First-principles data

Cd3ZnTe3S [R3m]
functional: PBEsol
ΔH_f: -0.42 eV per atom

Cd5Se2Te3 [I-4m2]
functional: PET-OMAD-S (machine-learned potential)
ΔH_f: -0.44 eV per atom

AlInB10As12 [Cm]
functional: r2SCAN
remark: doubtful: it includes the strain energy of another functional's geometry
ΔH_f: 0.02 eV per atom

Si3Ge3N8 [Pm]
functional: PET-OMat-S (machine-learned potential)
ΔH_f: -0.62 eV per atom